{"compound": "reaction SiH3N(CH3)2* → N(CH3)2* + SiH3* on Co/Si-terminated CoSi(100) precovered with 1.9 (EtCp) per nm²", "system": "simulation cell of 1.56 nm² in the surface plane", "method": "r2SCAN+rVV10//rev-vdW-DF2", "remark": "the same calculation in rev-vdW-DF2 missed its lab check on clean surfaces' barriers; the energy of spin polarization is rev-vdW-DF2's; only an estimate, as no saddle converged; the slab's lower magnetic state isn't used; the clean surface's cell may differ in width", "energy of the transition state less that on the clean surface, both relative to the gas [eV]": 0.54}
{"compound": "the reaction CuCl* + H* → Cu* + HCl* on Al-terminated θ-CuAl2(001) precovered with 19.2 H per nm²", "system": "1.46 nm² cell", "method": "rev-vdW-DF2", "remark": "this method missed its lab check on clean surfaces' barriers; the surface itself rearranges; the layer rearranges into a higher form than its reference, and a lower one may exist; the clean surface's value is doubtful", "energy of the transition state less that on the clean surface, both relative to the gas [eV]": 0.32}
{"compound": "reaction Ni(CH2CHCH2)(Cp)* → Ni(CH2CHCH2)* + (Cp)* on Si-terminated NiSi2(111) precovered with 2.6 N(CH3)2 per nm²", "system": "simulation cell of 1.15 nm² in the surface plane", "method": "optB88-vdW//rev-vdW-DF2", "remark": "the same calculation in rev-vdW-DF2 missed its lab check on clean surfaces' barriers; the clean surface's value is doubtful; it binds differently on the clean surface", "energy of the transition state less that on the clean surface, both relative to the gas [eV]": 0.52}
{"compound": "the reaction SiH2I2* → SiHI2* + H* on Si-terminated TaSi2(10-12) precovered with 9.2 Cl per nm²", "system": "1.53 nm² cell", "method": "rev-vdW-DF2", "remark": "this method missed its lab check on clean surfaces' barriers; the layer has a lower arrangement that the search missed; the surface itself rearranges; counts from the reactant's rearranged layer; the top may be too high, as its layer is in a higher form than the reactant's; may include a further rebuilding of the surface; the layer is metastable; it binds differently on the clean surface; the clean surface's value is doubtful", "energy of the transition state less that on the clean surface, both relative to the gas [eV]": 2.75}
{"compound": "reaction Rh(C2H4)2(acac)* → Rh(CH3C(O)CHC(CH2)O)(C2H4)2* + H* on Rh(211) precovered with 4.5 Si per nm²", "system": "1.78 nm² cell, acac: acetylacetonate", "method": "rev-vdW-DF2", "remark": "this method missed its lab check on clean surfaces' barriers; it binds differently on the clean surface", "energy of the transition state less that on the clean surface, both relative to the gas [eV]": 0.08}
{"compound": "reaction N2H4* → 2 NH2* on Ru(10-15) precovered with 1.2 dmbd per nm²", "system": "1.69 nm² cell, dmbd: 2,3-dimethylbutadiene", "method": "rev-vdW-DF2", "remark": "this method missed its lab check on clean surfaces' barriers; the clean surface's cell may differ in width", "energy of the transition state less that on the clean surface, both relative to the gas [eV]": 0.31}
{"compound": "the reaction Ti(N(CH3)2)2Cl2* → Ti(CH3NCH2)(N(CH3)2)Cl2* + H* on Al-terminated Al3Ti(110) precovered with 5.0 C2H5 per nm²", "system": "1.4 nm² cell", "method": "rev-vdW-DF2", "remark": "this method missed its lab check on clean surfaces' barriers; the barrier may be too high, as the path starts above the reactants' lowest state; the program warned about an electronic state; the layer rearranges into a higher form than its reference, and a lower one may exist; it binds differently on the clean surface", "energy of the transition state less that on the clean surface, both relative to the gas [eV]": 2.24}
{"compound": "reaction Ti(N(CH3)2)3(Cp)* → Ti(CH3NCH2)(N(CH3)2)2(Cp)* + H* on Si-terminated C54-TiSi2(111) precovered with 4.4 I per nm²", "system": "simulation cell of 1.82 nm² in the surface plane", "method": "r2SCAN+rVV10//rev-vdW-DF2", "remark": "the same calculation in rev-vdW-DF2 missed its lab check on clean surfaces' barriers; it binds differently on the clean surface", "energy of the transition state less that on the clean surface, both relative to the gas [eV]": 0.38}